Simulation summary

At the r2SCAN level, Pt2P3N in P21 shows a CBM effective mass of 0.47 m0. According to G0W0+BSE, cubic CaPbF6 in Fm-3m has an Eb^exc of the direct-exciton ground state of 3.127 eV, an E_opt (first bright exciton) of 5.005 eV and a BSE refractive index at 589 nm of 1.445. According to HSE06, tetragonal CaTiCu2Ge in I-4m2 (on the lattice of CaTiIr2Ge) has a computed bandgap of 0.00 eV. At the PBEsol level, Ba2PdSe in R-3m (remark: doubtful) shows a CBM effective mass of 0.26 m0. According to r2SCAN, orthorhombic CdHgZnSe3 in Pmm2 (remark: without LO-TO splitting) has a top zone-centre optical mode of 218 cm-1. At the r2SCAN level, monoclinic Na2Ga2OSe3 in C2 shows a mean atomic volume of 22.3 Å³/atom. According to HSE06+D3, triclinic GaBrCl2 in P1 has a mean atomic volume of 25.5 Å³/atom. At the ωB97X level, InNbO4 in P2/c shows a computed min. direct gap of 9.991 eV. At the r2SCAN level, Ti2VWN2 in P4mm shows a computed bandgap of 0.00 eV. According to TM, Cs2KCu3As2 in R-3m has an enthalpy of formation of -0.18 eV atom⁻¹. According to HSE06, monoclinic Li2BiAsO6 in C2 has a CBM effective mass of 0.51 m0. At the PBEsol level, cubic Ni4InGe3 in Im-3m shows an average DOS within approximately ±0.2 eV of the Fermi level of 0.486 states/eV per atom, a shear modulus (VRH average) of 23.87 GPa, an isotropic Young's modulus in the Voigt–Reuss–Hill (VRH) scheme of 67.90 GPa, a c11 of 174.2 GPa, a c12 of 132.2 GPa and a c44 of 26.01 GPa. At the PET-OMat-S (machine-learned potential) level, rhombohedral Mg2Mn5STe6 in R3m (on the lattice of Mg2Zn5STe6) shows a lowest zone-center optical phonon frequency (negative if imaginary) of 13.35 cm-1. At the MVS level, trigonal LaZrTaO6 in P-31c shows a directionally averaged hole effective mass (harmonic mean) of 1.951 m0. According to r2SCAN, Al7PAs5Sb in R3m (on the lattice of Ga7PAs5Sb) has an avg. NN distance rNN of 2.447 Å and an average of the 4 shortest interatomic distances from the Al site of 2.472 Å. According to r2SCAN, LiO8 in C2 (-2.4% biaxial strain in the (001) plane, other dimensions held) has an average DOS within approximately ±0.2 eV of the Fermi level of 0.245 states/eV per atom, an E_strained − E_unstrained of 4.370 meV atom⁻¹ and a mean biaxial stress (tension positive) of -3.212 GPa.